{"formula": "Re2Al", "sg": "I4/mmm", "case": "0.2 at.% excess Re", "xc": "PBEsol + dilute-defect thermodynamics", "remark": "the same calculation in r2SCAN missed its lab check on diffusion in compounds", "effective activation energy at 300 °C of diffusion by the Re antisite-vacancy pair, formation plus migration (along c) [eV]": 6.42}